DFT results

With r2SCAN+U+rVV10, we obtain for monoclinic Tl2FeCl4 [P21] a Cl 3p-band center vs. VBM (occupied states) of -2.68 eV.
Calculations on monoclinic CsLiCeSe3 [P21/m] with r2SCAN+rVV10 yield a Se 4p-band center vs. VBM (occupied states) of -1.17 eV.
Calculations on monoclinic Tl2Zn3Cl8 [C2/m] with r2SCAN+rVV10 yield a Cl 3p-band center vs. VBM (occupied states) of -1.87 eV.
Calculations on K2SnI2Cl2 [C2/m] with r2SCAN+rVV10 yield an I 5p-band center vs. VBM (occupied states) of -1.99 eV, an occupation n_3p per Cl atom of 5.7 and a Cl 3p-band center vs. VBM (occupied states) of -2.45 eV.
With r2SCAN+rVV10, we obtain for Rb2PbGe2S6 [C2/c] a Ge 4s-band center vs. VBM (occupied states) of -9.84 eV, an occupation n_4p per Ge atom of 2.2, an occupation n_3p per S atom of 4.7 and a S 3p-band center vs. VBM (occupied states) of -1.94 eV.
With r2SCAN+rVV10, we obtain for orthorhombic RbLiNpTe3 [Cmcm] a Te 5s-band center vs. VBM (occupied states) of -9.71 eV, an occupation n_5p per Te atom of 4.6 and a Te 5p-band center vs. VBM (occupied states) of -1.29 eV.
With r2SCAN+rVV10, we obtain for monoclinic CuInZrTe3 [P21/m] a Zr 4d-band center vs. VBM (occupied states) of -3.04 eV, an occupation n_5s per Te atom of 1.8, a Te 5s-band center vs. VBM (occupied states) of -11.65 eV, an occupation n_5p per Te atom of 4.5 and a Te 5p-band center vs. VBM (occupied states) of -3.21 eV.
With r2SCAN+rVV10, we obtain for orthorhombic BaLaAuS3 [Cmcm] an Au 5d-band center vs. VBM (occupied states) of -3.53 eV, an occupation n_3p per S atom of 4.9 and a S 3p-band center vs. VBM (occupied states) of -2.26 eV.
Calculations on monoclinic HgIn4I2Br2 [C2/m] with r2SCAN+rVV10 yield an I 5p-band center vs. VBM (occupied states) of -3.27 eV, an occupation n_4p per Br atom of 5.3 and a Br 4p-band center vs. VBM (occupied states) of -3.97 eV.
With r2SCAN+rVV10, we obtain for orthorhombic CaYCuTeSe2 [Cmcm] a Te 5p-band center vs. VBM (occupied states) of -2.84 eV, an occupation n_4p per Se atom of 4.9 and a Se 4p-band center vs. VBM (occupied states) of -3.08 eV.
Calculations on orthorhombic CsLiPaSe3 [Cmcm] with r2SCAN+rVV10 yield a Se 4p-band center vs. VBM (occupied states) of -2.93 eV.
Calculations on monoclinic Li2AgPaSe4 [P2/m] with DFT (r2SCAN) yield a Se 4p-band center vs. VBM (occupied states) of -2.85 eV.
Calculations on tetragonal Na2ZnGeSe4 [I-4] with r2SCAN+rVV10 yield a Se 4p-band center vs. VBM (occupied states) of -1.90 eV.
With r2SCAN+rVV10, we obtain for Na2AgU2Se6 [C2/m] a Se 4p-band center vs. VBM (occupied states) of -2.57 eV.
Calculations on monoclinic KTlMnBr4 [P21/m] with r2SCAN+U+rVV10 yield a Mn 3d-band center vs. VBM (occupied states) of -2.81 eV, an occupation n_4p per Br atom of 5.6 and a Br 4p-band center vs. VBM (occupied states) of -1.49 eV.
With r2SCAN+rVV10, we obtain for RbLiGa2Br8 [R-3] a Br 4p-band center vs. VBM (occupied states) of -1.30 eV.